compound; symmetry; case; method; ΔEf [eV]
Ca4LaSe5; I4/mmm; neutral missing Ca atom (VCa) (site 2 of 2), 30-site supercell, all Δμ = 0 relative to the elemental phases; GGA-PBEsol; 2.8
Pt6AuGa; P4/mmm; neutral missing Pt atom (VPt) (next to 4 Au and 8 Pt), 32-site supercell, all Δμ = 0 relative to the elemental phases; r²SCAN; 1.0
Pd2AgCuIn; R3m; neutral missing Ag atom (VAg), 35-site supercell, all Δμ = 0 relative to the elemental phases; r²SCAN; 1.3
CdZn7Se2Te6; Pmm2; neutral Zn vacancy (site 2 of 5), 32-atom cell, from the pure elements; PET-OMat-S (machine-learned potential); 2.0